DFT results

## Ba2MgAu4Ge3 in C222
HSE12 results
electronic density of states near the Fermi level (within about 0.4 eV): 0.331 states/eV per atom

## CaInO2Cl in C2/m, (100) surface, 16.2 Å thin film
HISS results
CBM depth below vacuum: 3.67 eV

## MgZnGe3O8 in Cm
SevenNet-l3i5 (machine-learned potential) results
E_f: -1.78 eV atom⁻¹

## ScSeS in P-1
DFT-HSE06 results
calculated direct gap E_g,dir: 2.074 eV

## FeCo5Ni2 in I4/mmm, (100) surface, 5.2 Å thin film
MACE-MPA-0 (machine-learned potential) results
surface energy γ: 2.43 J/m²

## Co2Ni in I4/mmm, (100) surface, 3.7 Å thin film
DFT-r2SCAN results
surface energy γ: 2.53 J/m²

## MgZrN2 in I41/amd, (110) surface, 4.7 Å thin film
DFT-HSE06 results
surface energy γ: 3.08 J/m²

## GeS2 in P42/nmc, vanadium-on-germanium substitution, sublattice concentration 1/8
r2SCAN+D3(BJ) results
ΔE_sub: -1.20 eV

## SrAgCu in I-4m2, (100) surface, 6.4 Å film
DFT-HSE06 results
WF: 3.33 eV

## V5CAs3 in P63/mcm, molybdenum-on-vanadium substitution (Mo_V) (8-fold site), sublattice concentration 1/20
BEEF-vdW results
electronic density of states near the Fermi level (within about 0.4 eV): 0.897 states/eV per atom

## Cu3NiAl6 in Amm2
DFT-PBEsol results
E_f: -0.21 eV atom⁻¹

## PdNiAuIn2 in P3m1, (11-20) surface, 8.7 Å film
HISS results
calculated energy gap: 0.00 eV

## AuAl in P4/nmm
r2SCAN+SOC results
atomic volume: 16.6 Å^3/atom

## In2ZrTe3 in C2/m, (010) surface, 12.8 Å thin film
vdW-DF3-opt2 results
IP: 4.69 eV

## Sc6IrO12 in R-3, neutral iridium self-interstitial (Ir_i), 38-atom supercell, referenced to the pure elements
DFT-r2SCAN results
defect formation enthalpy ΔH_f: 2.07 eV

## RuRh2Pt6 in C2/m
DFT-PBEsol results
atomic volume: 14.5 Å^3/atom

## VO2 in Cmcm, (110) surface, 14.0 Å thin film
DFT-HSE06 results
remark: doubtful: it includes the strain energy of another functional's geometry
surface energy γ: 1.15 J/m²

## TiMo3S2Se6 in Cm, nitrogen-on-sulfur substitution (N_S) (next to 3 Mo), sublattice concentration 1/4
HSE06+D3(BJ) results
ΔE_sub: 2.46 eV

## full-Heusler TiMn2Ge in Fm-3m, (110) surface, 8.2 Å thin film
PBEsol+DMFT results
largest long-lived d-shell local moment in the paramagnetic state: 2.081 μB
maximum equal-time d-shell moment: 2.714 μB

## InGa2TeSe2 in Cm
MACE-MPA-0+D3(BJ) (machine-learned potential) results
remark: without LO-TO splitting
highest phonon wavenumber at q = 0 (without LO–TO splitting): 271 1/cm

## CdGeBr4 in C2/m, 2D sheet, N = 2 layers
DFT-HSE06 results
IP: 7.00 eV

## Hf2Ti3Nb3C4 in P3m1, neutral Hf vacancy (next to 6 Hf, 3 Nb and 3 Ti), 48-atom cell
DFT-r2SCAN results
electronic density of states near the Fermi level (within about 0.4 eV): 0.588 states/eV per atom

## LaRu2GeN in Cmcm, (100) surface, 7.9 Å thin film
rev-vdW-DF2 results
calculated energy gap: 0.00 eV

## Sr3Pt7Zn2 in C2/m, gallium-on-zinc substitution (Ga_Zn), sublattice concentration 1/6
BEEF-vdW results
electronic density of states near the Fermi level (within about 0.4 eV): 0.445 states/eV per atom